DFT results

formula	space group	functional	bulk modulus B [GPa]	experiment
PbGe2Se3	P-3m1, No. 164	PET-MAD-S 1.6 (machine-learned potential)	55	-
ZnSnCSe	I212121, No. 24	PET-OMAD-S (machine-learned potential)	83	-
VFe2Al	Fm-3m	DFT (PBEsol)	239	-
LaB12Pb	P4/mmm, No. 123	MACE-MPA-0 (machine-learned potential)	184	-
rutile HfO2	P42/mnm, No. 136	SevenNet-l3i5+D3(BJ) (machine-learned potential)	221	HfO2 (PbCl2 type, Pnma): bulk modulus 340 GPa
cinnabar-type CdTe	-	LDA+SOC	50	CdTe (F-43m): bulk modulus 42.1 GPa
TaS4	P4/mcc, No. 124	PET-OMat-S (machine-learned potential)	60	-
Hg2Cd2S3Se	P3m1, No. 156	Stillinger-Weber (force field)	61	-